{"formula": "cubic CsHgCl3", "xc": "r²SCAN+rVV10", "mean net atomic charge of Cs from Bader analysis [e]": 0.89, "mean net atomic charge of Hg from Bader analysis [e]": 0.96, "mean net atomic charge of Cl from Bader analysis [e]": -0.62}
{"formula": "FeNiGaAl", "sg": "F-43m", "xc": "DFT-r2SCAN", "volume-specific absorption cross-section σ_abs/V of a small sphere in H₂O (400–700 nm) [μm²/μm³]": 19, "volume-specific absorption cross-section σ_abs/V of a small sphere in H₂O (700–1350 nm) [μm²/μm³]": 4.4}